DFT results

Q: What does GGA-PBEsol give for NaLiMgTe<sub>2</sub> (P3m1)?
A: The volume per atom is 27.5 Å^3/atom.